Simulation summary

[HSE06] Si2N2O (Cmc2_1), bismuth at the silicon position, charge 0, spin 1/2, about C1 symmetry, nucleus: Si with 1 O at 1.63 Å and 3 N at 1.72 to 1.73 Å, 1.63 Å from the atom with the most spin (remark: the isotropic part lacks core polarization): ²⁹Si isotropic hf coupling (Axx + Ayy + Azz)/3 = 15.5 MHz, b(²⁹Si) (A∥ = a + 2b) = -0.95 MHz
[DD-PBE0 on HSE06 geometries] diamond cubic Si (Fd-3m), Au on Si's site next to interstitial Mn, charge 0, spin 2, about Cs symmetry, nucleus: Si with 4 Si at 2.33 to 2.36 Å, 4.83 Å from the atom with the most spin, mean of 2 alike (remark: sensitive to the k-mesh; the isotropic part lacks core polarization): ²⁹Si isotropic hf coupling (Axx + Ayy + Azz)/3 = -8.27 MHz, b(²⁹Si) (A∥ = a + 2b) = -0.84 MHz
[r²SCAN on HSE06 geometries] 4H-SiC, technetium at the silicon position, 4H polytype, charge 0, spin 1/2, on the quasi-cubic site of Si, about C1 symmetry, nucleus: Si with 4 C at 1.88 to 1.90 Å, 3.02 Å from the atom with the most spin (remark: the isotropic part lacks core polarization): ²⁹Si isotropic hf coupling (Axx + Ayy + Azz)/3 = -53.2 MHz, b(²⁹Si) (A∥ = a + 2b) = -3.64 MHz
[r²SCAN on HSE06 geometries] beta-Si3N4 (P6_3/m), rhenium at the silicon position, charge +2, spin 1/2, about Cs symmetry, nucleus: Si with 4 N at 1.70 to 1.78 Å, 3.03 Å from the atom with the most spin, mean of 2 alike (remark: the isotropic part lacks core polarization): ²⁹Si isotropic hf coupling (Axx + Ayy + Azz)/3 = -26.1 MHz, b(²⁹Si) (A∥ = a + 2b) = -2.62 MHz
[HSE06] alpha-quartz SiO2, interstitial iridium, charge 0, spin 1/2, about C1 symmetry, nucleus: Si with 4 O at 1.61 to 1.63 Å, 2.67 Å from the atom with the most spin (remark: the isotropic part lacks core polarization): ²⁹Si isotropic hf coupling (Axx + Ayy + Azz)/3 = -3.64 MHz, b(²⁹Si) (A∥ = a + 2b) = -0.62 MHz